Task: estimate the rev-vdW-DF2 result for the reaction SiHCl2* → SiHCl* + Cl* on Si-terminated C54-TiSi2(111) (remark: not checked against measurements).
Answer: reaction energy with each species adsorbed separately -0.05 eV

Q: What does TASK on r2SCAN geometries give for In<sub>2</sub>O<sub>3</sub> in the Ia-3 structure with 3.12% substitution of In by Ge (9.5×10²⁰ cm⁻³) (dopants: neutral and periodic, site neighbors: 6 O, lattice: undoped r2SCAN, site symmetry: -3, SOC: off) (remark: the same calculation in HSE06 missed its lab check; another form is close in energy, and other methods may prefer it)?
A: The absorption-edge blueshift of the pristine host in the rigid-band approximation (RBA) at equivalent electron doping is 1.128 eV, the optical effective mass m*<sub>opt</sub> from rigidly filling the undoped host's conduction band with as many electrons is 0.397 m_0 and the bare plasma energy for the same number of electrons in the rigid bands of the undoped host is 1.82 eV.

Q: What does r2SCAN on r2SCAN+rVV10 geometries give for a Hf atom (in Br3Hf; bonded to 3 Br, and to 2 O of the surface) of the adsorbed product of the step O-H* + HfBr4 → O-HfBr3* + HBr on α-cristobalite SiO2(101) with 4.9 single silanols per nm² (coverage 0.61 per nm²) (remark: the product may have lower forms)?
A: The Q<sub>Bader</sub> of Hf (ground state) is 2.37 e, the final-state Bader charge of Hf, including the core-hole charge is 2.35 e and the screening electrons gained by the adsorbate with the core hole (Bader count, which overstates charge transfer) is 0.28.

Task: estimate the rev-vdW-DF2 result for the band of the antisymmetric C-H stretch of CH3 bonded to N (the lower in wavenumber of 2 such; 4 modes per cell) at the reacting site after the step O-H* + Hf(NEtMe)4 → O-Hf(NEtMe)3* + HNEtMe on Si(100)-(2×1), with one OH and one H on each dimer, and every OH on the same side of the row (1.2 nm² cell) (remark: the product may have lower forms).
Answer: intensity-weighted average harmonic wavenumber 2910 cm-1

Task: estimate the PBEsol result for (Zn, Si)-codoped w-AlN with Zn on 16.7% and Si on 16.7% of cation sites ((0001) film, -2% biaxial strain, one Al<sub>32</sub>Zn<sub>8</sub>Si<sub>8</sub>N<sub>48</sub> SQS, single-domain) (remark: not checked against measurements).
Answer: piezoelectric coefficient e<sub>33</sub> 0.94 C/m2, piezoelectric coefficient e<sub>31</sub> -0.70 C/m2, piezoelectric coefficient e<sub>15</sub> -0.48 C/m2 and effective thin-film piezoelectric coefficient e<sub>31</sub>,f -0.95 C/m2

Task: estimate the RPBE//r2SCAN+rVV10 result for the reaction SiMe2(tBu)(NMe2) → SiMe2(tBu)* + NMe2* (SiMe2(tBu)(NMe2) = (tert-butyl)(dimethylamino)dimethylsilane) on clean TiN (100) facet (1.16 nm² supercell) (remark: not checked against measurements).
Answer: E(adsorbed products) − E(separated reactants) 1.61 eV

Task: estimate the r²SCAN result for an In atom (bonded to 5 O; 3.92 Å from the defect) at an O vacancy (charge 0; the missing O was bonded to 3 In and 1 Zn; nearest metals In at 1.7 Å, In at 1.8 Å, In at 2.7 Å, Zn at 2.7 Å and In at 3.6 Å) in amorphous mixed oxide of indium, gallium and zinc in the atomic proportions 5:1:3 (remark: not checked against measurements; a learned potential made the glass; with the core hole its sign may differ).
Answer: In 1s XPS binding energy shift (initial-state approximation) referenced to the mean of all In sites in the defect-free film 0.38 eV and initial-state contribution to the In 1s binding energy shift, referenced to the same atom with no defect present -0.03 eV

Q: What does PBEsol ΔSCF on r2SCAN+rVV10 geometries give for an O atom (bonded to C, and to 2 Mo of the surface) of intact adsorbed CO on bare Mo(110) (coverage 0.89 per nm²) (remark: not checked against measurements)?
A: The O 1s core-level shift (CLS) from O bound to C in gas-phase CO after conversion to the vacuum scale by adding the adsorbate-free surface's work function is -6.18 eV.

Task: estimate the harmonic transition-state theory on rev-vdW-DF2 result for the reaction Rh(cod)(Cp)* → Rh(cyclo[CCHCHCHCH])(cod)* + H* on Rh(111) precovered with 3.8 NH per nm² (1.57 nm² cell, cod: 1,5-cyclooctadiene) (remark: this method missed its lab check on clean surfaces' barriers; may be too fast, as any rise to the separated fragments isn't counted).
Answer: log10 of the forward rate constant in s⁻¹ at 200 °C 12.0, log10 of the forward rate constant in s⁻¹ at 300 °C 12.2 and log10 of the forward rate constant in s⁻¹ at 400 °C 12.3

Q: What does LAK + Boltzmann transport give for Si-terminated (111) face of cubic fluorite-type CoSi<sub>2</sub> with an isolated H adatom in each surface cell (termination with the outermost layer 0.77 Å above the (Co) layer beneath it, 147 Å² surface supercell) (remark: the same calculation in r2SCAN missed its lab check on pure metals)?
A: The complement of the specularity parameter, 1 - p (0 for specular scattering) is 0.350, the resistivity size-effect coefficient per surface, Δρ × t, thick-film limit is 6.66 μΩ cm nm, the defect cross-section for diffuse scattering is 7.6 Å² and the excess ρ·t over the clean surface for a normalized defect density of 1 nm⁻² is 1.45 μΩ cm nm.

Q: What does r2SCAN on r2SCAN+rVV10 geometries give for the reaction P-O + H2 → P-H + H-O of one molecule with one P-O bond in amorphous phosphosilicate with a 1:8 phosphorus-to-silicon atom ratio (represented by Si<sub>32</sub>P<sub>4</sub>O<sub>74</sub>) (one reaction site chosen for a low transition state: 1.55 Å bond, attacked P 4-fold coordinated by O, leaving O linked to 1 P and 1 Si at 147° from the bond) (remark: barely checked against measurements; the glass is a bond-switching model; probably about 0.2 eV too low, to judge by coupled cluster on molecules; the highest of 2 saddles; the H passes by way of another atom; a higher saddle may lie on the way)?
A: The reaction barrier measured from the free molecule and the empty glass is 2.16 eV and the activation energy relative to the molecule's lowest-energy state next to the bond is 2.09 eV.

Task: estimate the RPBE//rev-vdW-DF2 result for CH<sub>2</sub>C(CH<sub>2</sub>)CO(ads) on Ru(10-11) (remark: the same calculation in rev-vdW-DF2 missed its lab check).
Answer: ΔE<sub>form</sub> with CH<sub>4</sub>, H<sub>2</sub>O and H<sub>2</sub> gases as the energy reference 5.04 eV

Q: What does r2SCAN + Boltzmann transport with a constant relaxation time give for Ba<sub>5</sub>Sn<sub>3</sub> (No. 140) (cell and coordinates from the r²SCAN meta-GGA) (remark: this method missed its lab check on Hall coefficients for a constant mean free path; its Fermi surface is small, so slight doping could change this greatly; so anisotropic that a polycrystal's value can lie far from the mean)?
A: The ordinary R<sub>H</sub> at 295 K (H ∥ a, low-field limit, negative if electron-like) is -110 ×10⁻¹⁰ m³/C, the ordinary part of the weak-field Hall coefficient at 295 K for H//c (R<sub>H</sub> < 0 if electron-like) is 199 ×10⁻¹⁰ m³/C and the ordinary ⟨R<sub>H</sub>⟩ (295 K, B → 0, orientation average) is -6.90 ×10⁻¹⁰ m³/C.

Q: What does ωB97X-D3(BJ) give for gaseous N2O⁻ (doublet, anion of: nitrous oxide) (remark: the ion is at best metastable)?
A: The zero-point energy is 0.211 eV.

Q: What does PBE0-D3(BJ)//ωB97X-D3(BJ) give for dissociative electron attachment to gas-phase Co(CO)(NO)(PF<sub>3</sub>) forming PF<sub>3</sub>⁻ and Co(CO)(NO) (remark: not checked against measurements)?
A: The 0 K thermochemical threshold energy is 1.49 eV.

Q: What does harmonic transition-state theory on optB88-vdW//rev-vdW-DF2 give for the reaction CHNH2* → NH2* + CH* on Si-terminated tetragonal MoSi2(112) (remark: the same calculation in rev-vdW-DF2 missed its lab check on barriers; the surface itself rearranges)?
A: The log10 of the forward rate constant in s⁻¹ at 200 °C is 7.1, the log10 of the forward rate constant in s⁻¹ at 300 °C is 8.1, the log10 of the forward rate constant in s⁻¹ at 400 °C is 8.8 and the common logarithm of the rate constant of the back reaction in s⁻¹ per site, at 300 °C and unit coverages is -5.8.

Q: What does ωB97M-V/SMD//B3LYP-D4 with no outer waters give for [La(NH<sub>3</sub>)(H<sub>2</sub>O)<sub>7</sub>]³⁺ in aqueous solution (tetragonal antiprism in the singlet state)?
A: The HOMO energy level (E<sub>HOMO</sub>) is -11.494 eV, the LUMO energy (may be a diffuse state) is 0.189 eV, the continuum-model energy of solvation is -1807.5 kJ/mol and the dipole moment about the center of mass is 6.70 D.

Q: What does r²SCAN give for a Zn atom (bonded to 4 O; 3.39 Å from the defect) at an O vacancy holding one H (charge +1; as H on metal; the missing O was bonded to 1 In, 1 Ga and 2 Zn; nearest metals Ga at 1.9 Å, Zn at 2.0 Å, In at 2.5 Å, Zn at 2.6 Å and Zn at 3.3 Å) in amorphous mixed oxide of indium, gallium and zinc in the atomic proportions 1:1:4 (remark: not checked against measurements; a learned potential made the glass; without the cell's charged background, about 0.2 eV higher per unit of positive charge; with the core hole its sign may differ)?
A: The Zn 1s XPS binding energy shift (initial-state approximation) referenced to the mean of all Zn sites in the defect-free film is 0.38 eV and the initial-state contribution to the Zn 1s binding energy shift, referenced to the same atom with no defect present is 0.07 eV.

Task: estimate the HSE06 result for interstitial O in amorphous Ga2O3 (at a site where it rests at charge 0 as a peroxide ion, with O bonded to Ga at 1.86 Å, Ga at 2.16 Å, and O bonded to Ga at 1.90 Å, Ga at 2.16 Å) (remark: a learned potential made the glass; not checked against measurements, and a related check on crystals missed; a single hole may be bound too weakly; one site in one model).
Answer: charge-state transition level (0/−) under the CBM 0.59 eV, charge-state transition level (−/2−) under the CBM 1.92 eV, charge-state transition level (0/−) referenced to the VBM 3.08 eV and charge-state transition level (−/2−) referenced to the VBM 1.75 eV

Task: estimate the r2SCAN+rVV10 result for anatase TiO<sub>2</sub> co-doped with 1 Sc substituting for Ti and 1 interstitial H per 8 formula units (space group Cm, lowest-energy configuration sampled, fully relaxed at zero pressure) (remark: not checked against measurements).
Answer: ⟨Ti–X⟩ bond length 1.942 Å, ECoN(Ti) 5.8, ⟨Sc–X⟩ bond length 2.073 Å, ECoN(Sc) 5.9, ⟨H–X⟩ bond length 0.975 Å and ECoN(H) 1

Task: estimate the HSE06 result for Os on Ga's site in InGaZnO4 (P2/m) (with its cations ordered, net spin 1 μB at charge +2 and 0 μB at charge +1) (remark: the spin is unsure; such values missed their lab check).
Answer: emission bandwidth at 0 K for hole capture by a center of charge +1 0.48 eV

Q: What does RPBE//rev-vdW-DF2 give for cyclo[CH(SiCl2)CHCHCHCH] adsorbed on Co/Si-terminated CoSi(100) (remark: the same calculation in rev-vdW-DF2 missed its lab check)?
A: The formation energy relative to HCl(g), SiH<sub>4</sub>(g), CH<sub>4</sub>(g) and H<sub>2</sub>(g) is 4.50 eV.

Task: estimate the HSE06 (partly with r2SCAN force constants) + T-matrix and Boltzmann transport result for a cobalt atom occupying a carbon lattice site in 4H-silicon carbide (No. 186) (polytype 4H, site C(k), defect charge -1, Co relaxed off-site (akin to interstitial + adjacent vacancy), defect density 1e20 cm^-3, scattering by free carriers excluded, direction-averaged) (remark: the same calculation in r2SCAN missed its lab check on dopants that give free carriers; the defect's scattering is probably a little low; from a small supercell, whose images affect the defect strongly).
Answer: lattice thermal conductivity (T = 300 K, boundary mean free path Λ<sub>b</sub> = 20 nm) 21.6 W/(m·K), lattice thermal conductivity (T = 300 K, boundary mean free path Λ<sub>b</sub> = 100 nm) 39.8 W/(m·K) and lattice thermal conductivity (T = 300 K, boundary mean free path Λ<sub>b</sub> = 1000 nm) 66.4 W/(m·K)

Task: estimate the r2SCAN-D4/SMD//B3LYP-D4 result for the aqueous oxidation of the Si-Si bond of Si(OSiH3)(SiH3)(OH)-SiH3 (a cluster model of silicon with oxygen) by HO2⁻ (3 further explicit waters, etchant at 1 mol/L, multistep oxidation) (remark: this method missed its lab check).
Answer: Gibbs free energy barrier at 25 °C (largest rise from the reactants or any preceding minimum) 32.1 kJ/mol and per-bond log10 TST rate (rate in s⁻¹) for 1 M etchant at T = 25 °C 7.2